Calculated properties

Formula  Symmetry  System  Functional  Remark  Result
UCuPO  P4/nmm  (100) surface, 7.4 Å film  r2SCAN  -  total magnetic moment per atom 0.5 μ_B/atom
GaInN$_{2}$  Amm2, orthorhombic  neutral N vacancy (site 3 of 5), 32-atom supercell, referenced to the pure elements  LDA  doubtful: it includes the strain energy of another functional's geometry  formation energy E$_{f}$ 2.0 eV
La5Tl3  C2/c  neutral La-on-Tl antisite (next to 8 La and 2 Tl), 32-atom cell, Tl-rich  SevenNet-0 (machine-learned potential)  -  formation energy E$_{f}$ 1.7 eV
Pt2Au  I4/mmm  (110) surface, 7.9 Å film  r2SCAN  -  surface energy γ 1.7 J/m²
Al$_{2}$Co$_{3}$Mg (110)  P4/mmm, tetragonal  t$_{film}$ = 8.1 Å  r2SCAN  doubtful  electron work function 4.3 eV
Zr3N2  R3m  neutral N vacancy (site 2 of 2), 35-atom cell, N-rich  HSE06  doubtful: it includes the strain energy of another functional's geometry  formation energy E$_{f}$ 2.9 eV
BaFLaS$_{2}$ (100)  P4/nmm, tetragonal  t$_{film}$ = 6.3 Å  PBEsol+D3(BJ)  -  E$_{vac}$ − E$_{CBM}$ 3.5 eV
AgOSeY (11-20)  R-3m, rhombohedral  t$_{film}$ = 7.9 Å  r2SCAN  -  ionization potential 5.2 eV
Ge$_{4}$TiZr  F222, orthorhombic  -  PET-OMAD-S (machine-learned potential)  -  atomic volume 17 Å³/atom
Au$_{2}$Cd$_{2}$InSn  P-4m2, tetragonal  -  r2SCAN  -  density of states within about 0.4 eV of the Fermi energy 0.341 states/eV per atom
NbPt$_{3}$  -  (100)-oriented film, thickness ~9 Å, Pd replacing the outermost Pt atoms  PBEsol  -  ⟨d$_{NN}$⟩ 2.672 Å; thickness excluding van der Waals radii 6.854 Å; substituent–host NN distance in the slab 2.713 Å
Si$_{2}$Ta  P3$_{2}$12, trigonal  K atom occupying a Ta lattice site, 1-in-9 replacement  HSE06  -  substitutional energy 7.4 eV